First-principles data

Q: What does r²SCAN give for Ti3Ta2Re4Pd [P4/mmm] (species: O2)?
A: The exothermicity of the O2 uptake reaction is 9.78 eV per molecule and the gravimetric O2 uptake in the first step is 0.6 %.